Simulation summary

1. Hf4N3 (R3m): r²SCAN calculated density 13.55 g/cm3, formation energy with respect to competing phases 53 meV/atom, cohesive energy per atom 7.33 eV per atom, density of states at the Fermi level 0.38 per eV per atom
2. lithium chromium nitride (LiCr2N3) (#44): GGA-PBEsol B0 126 GPa
3. Ta-V-Al compound TaV2Al (#225): r²SCAN net magnetization 0.0 μB per atom
4. calcium nickel silicide (CaNi4Si4) (#87): r²SCAN cell volume per atom 14 Å3/atom
5. Fe-Co-In compound Fe2Co3In (#164): r²SCAN net magnetization 1.7 μB per atom
6. scandium molybdenum oxide (Sc2MoO6) (#150): r²SCAN formation energy from the elements -3.1 eV per atom
7. barium lanthanum germanide (BaLaGe3) (#122): r²SCAN formation energy from the elements -0.7 eV per atom
8. Sc2FeNi4AlB2 (#127): r²SCAN formation energy from the elements -0.5 eV per atom
9. tungsten molybdenum nitride (WMo3N6) (#12): r²SCAN calculated density 8.58 g/cm3, formation energy with respect to competing phases -27 meV/atom, cohesive energy per atom 5.92 eV per atom, density of states at the Fermi level 0.04 per eV per atom
10. Nb3Mn3Si2B (#189), double counting: fixed, bands: pbesol, kelvin: 600: PBEsol+DMFT at 600 K with a fixed double counting percentage of magnetic-ion-derived states at the poorer edge of the DMFT gap Eg, reported as 0 if Eg is zero or set by a wide band 0.00 %
11. iron vanadium oxide (Fe2VO5) (#9): r2SCAN+U formation energy from the elements -2.0 eV per atom
12. manganese iron nitride (MnFe4N5) (#44): r²SCAN calculated density 5.32 g/cm3, cohesive energy per atom 4.79 eV per atom, density of states at the Fermi level 0.305 per eV per atom
13. CaPd2SeO6 (#65): r²SCAN formation energy from the elements -1.1 eV per atom
14. magnesium beryllium silicide (MgBeSi) (#216): r²SCAN B0 81 GPa
15. Co-Ni-Cu-Zn compound Co4Ni8CuZn3 (#221): r²SCAN net magnetization 0.7 μB per atom
16. cobalt rhodium silicide (Co3RhSi2) (#123): r²SCAN maximum atomic magnetic moment μ_max 2.01 μ_B, net magnetization 0.74 T, absolute DOS spin polarization at EF 36 %, energy of the lowest non-ferromagnetic order relative to the ferromagnetic state 23 meV per magnetic atom
17. La2SnO5 (P-1): r2SCAN+rVV10 net magnetization 0.0 μB per atom
18. BiSb2Se5 (C2/m): r2SCAN+rVV10 calculated density 6.24 g/cm3, formation energy with respect to competing phases 51 meV/atom, cohesive energy per atom 2.97 eV per atom
19. CrC3O6 (R-3c): r2SCAN+U+rVV10 calculated density 2.31 g/cm3, formation energy with respect to competing phases 73 meV/atom
20. Cu2ZrGeO6 (#1): r²SCAN net magnetization 0.0 μB per atom
21. lanthanum bismuth oxide (La6BiO12) (#148): r²SCAN maximum atomic magnetic moment μ_max 0.16 μ_B, net magnetization 0.04 T, absolute DOS spin polarization at EF 99 %, energy of the lowest non-ferromagnetic order relative to the ferromagnetic state 11 meV per magnetic atom
22. sodium lithium mercury oxide (NaLiHgO2) (#66): HSE06 calculated min. direct gap 4.26 eV
23. tantalum tungsten oxide (Ta2W2O9) (#12): r2SCAN+U formation energy from the elements -2.5 eV per atom
24. indium molybdenum oxide (InMo2O6) (#12): r²SCAN (remark: the magnetic order is undecided) net magnetization 0.0 μB per atom